With optB88-vdW, we obtain for AsHfSbZr [P-6m2, hexagonal] an average DOS within approximately ±0.4 eV of the Fermi level of 0.319 states/eV per atom.
Calculations on Si substituting for O (4-fold site) in GdTaO4 [P2/c] (1 in 16) with HSE06 yield a calculated gap between the highest occupied and lowest unoccupied levels of 1.696 eV, a net magnetic moment of the simulation cell (spin only) of 28 μ_B and a largest local spin magnetic moment μ_spin of 6.943 μ_B.
Calculations on the (100) surface of Ge4Si [C2/m] (11.5 Å film, hydrogen-capped) with vdW-DF yield an E_vac − E_CBM of 3.59 eV.
Calculations on HfNb2Si2 [P4/mbm] with PBEsol yield a lowest zone-centre optic mode frequency (negative when imaginary) of 87.19 cm^-1.
With HSE06, we obtain for Al5As2P2Sb [R3m, rhombohedral] an E_f of -0.55 eV atom⁻¹.
Calculations on In7P8Y [Fmmm, orthorhombic] (two solute atoms near each other) with r2SCAN yield a closest separation of the Y atom pair of 3.987 Å.
Calculations on BaMnP [P4/nmm, tetragonal] with HISS (remark: doubtful: it relaxed to a cell whose proportions differ from the given one's by over 8%) yield an average DOS within approximately ±0.4 eV of the Fermi level of 0.296 states/eV per atom, a spin polarization near the Fermi level of -35.20 % and a largest local spin magnetic moment μ_spin of 4.407 μ_B.
Calculations on a thin (100)-oriented layer of Mg3Si2 (thickness of about 8 Å, with substitution of the outermost Mg by Li) with r2SCAN yield a calculated band gap of 0.00 eV.